crystal & space group & functional & density of states within about 0.2 eV of the Fermi level [states/eV per atom] & mean Fermi velocity [10⁵ m/s] & shear modulus (Hill average) [GPa] & Young's modulus (Hill average) [GPa] & elastic constant C11 [GPa] & elastic constant C12 [GPa] \\
\hline
tetragonal ZrPt2Cu & #139 & DFT-PBEsol & 0.388 & 5.542 & 81.84 & 217.9 & 272.6 & 187.3 \\